Computed values

Crystal & Space group & Method & Remark & Result \\
\hline
Mn2Cu4InSn & R-3m & r²SCAN & - & ε1 at 633 nm -1.2; imaginary permittivity ε″ at 633 nm 15 \\
Al2FeNiRh4 & No. 123 & r²SCAN & - & net magnetic moment μ 0.80 μB per atom \\
IrPt4Rh4 & No. 139 & r²SCAN & - & imaginary dielectric function ε2 (interband only) at 0.5 eV 130; imaginary dielectric function ε2 (interband only) at 0.75 eV 72; imaginary dielectric function ε2 (interband only) at 1 eV 58; imaginary dielectric function ε2 (interband only) at 1.25 eV 47; imaginary dielectric function ε2 (interband only) at 1.5 eV 41; imaginary dielectric function ε2 (interband only) at 2 eV 27 \\
CaCuRhSr & No. 38 & r²SCAN & metallic, and in good metals electrons carry most of the heat & Pugh's ratio B/G 1.93; longitudinal wave velocity 3.69 km/s; transverse wave speed cT 2.04 km/s; average sound speed v_avg 2.28 km/s; Debye temperature TD 233 K; lower limit of lattice thermal conductivity 0.51 W/(m·K) \\
MgZrCdTl & Pmmm & r²SCAN & - & mean Mg Bader volume 7.2 Å^3; mean Zr Bader volume 19.4 Å^3; mean Cd Bader volume 27.6 Å^3; mean Tl Bader volume 31.9 Å^3 \\
Cr2O8SnTe & No. 65 & r2SCAN+U & - & average spin moment ms per Cr site including the moments it induces 3 μ_B \\
HfTiInC & P-6m2 & r²SCAN & - & cell volume per atom 16.3 Å^3/atom \\
Ba3Pd2 & No. 167 & r²SCAN & - & Ba 5d PDOS at EF (states/eV/Ba atom) 0.53; Pd 4d PDOS at EF (states/eV/Pd atom) 0.043 \\
La12MgNi5 & Immm & r²SCAN & - & La 5d PDOS at EF (states/eV/La atom) 0.94; La 4f PDOS at EF (states/eV/La atom) 0.094; Ni 3d PDOS at EF (states/eV/Ni atom) 0.23 \\
GaZn2 & No. 63 & r²SCAN & - & imaginary dielectric function ε2 (interband only) at 0.5 eV 167; imaginary dielectric function ε2 (interband only) at 0.75 eV 84; imaginary dielectric function ε2 (interband only) at 1 eV 35; imaginary dielectric function ε2 (interband only) at 1.25 eV 23; imaginary dielectric function ε2 (interband only) at 1.5 eV 22; imaginary dielectric function ε2 (interband only) at 2 eV 34 \\
Cu2Ni3Pt2 & No. 12 & r²SCAN & - & Ni 3d PDOS at EF (states/eV/Ni atom) 1.33; Pt 5d PDOS at EF (states/eV/Pt atom) 0.67; Cu 3d PDOS at EF (states/eV/Cu atom) 0.25 \\
AcTe6Th & No. 38 & r2SCAN+rVV10 & - & absorption cross section per unit volume of a small sphere in water from 400 to 700 nm 23 μm²/μm³; absorption cross section per unit volume of a small sphere in water from 700 to 1350 nm 3.8 μm²/μm³ \\